Computed values

Within PBEsol on HSE06 geometries, F incorporated on the O sublattice complexed with Ti incorporated on the Mg sublattice in MgO (charge +1, spin 1, about C4v symmetry, nucleus: O with 6 Mg at 2.09 to 2.10 Å, 4.69 Å from the atom with the most spin, mean of 4 alike) is found to have an isotropic ¹⁷O hyperfine constant A_iso of -0.67 MHz, an A_dip(¹⁷O) (A∥ = A_iso + 2A_dip) of -0.15 MHz, an oxygen-17 quadrupole coupling constant (QCC) of -0.02 MHz and an integrated spin magnetization in the atom's Voronoi volume of 0.001 electrons. Mg incorporated on the Al sublattice complexed with an O vacancy in α-Al2O3 (net magnetization 0 μB (q = +1), 1 μB (q = 0)) was studied in DD-r2SCAN (remark: such values missed their lab check), where its FWHM at 0 K of the luminescence from electron capture by a centre of charge +1 equals 0.78 eV and its full width at half maximum of the emission band at 0 K for hole capture at charge 0 equals 0.79 eV. a C dangling bond (backed by three Si, a C adatom over a second-layer C) with N in place of the C near the interface of SiO2 on the polar faces of 4H-SiC (depth 0.4 Å from interface 1 into amorphous SiO2, 4H-SiC Si face (0001)) was studied in TASK (remark: one site in one model; a metastable level in HSE06; includes a wider rearrangement of the stack; the carrier is trapped on other atoms nearby; the same calculation in HSE06 missed its lab check), where its (0/-1) charge transition level above the VBM of 4H-SiC equals 1.76 eV. an α-In2Se3-type GaInSe3 monolayer ordered Se-Ga-Se-In-Se upward (relative to the fourfold-metal-below polar form, a polar AbBaC stacking on its own relaxed lattice) was studied in r²SCAN (remark: not checked against measurements), where its energy relative to the polar phase equals 5.25 meV per 5-atom cell.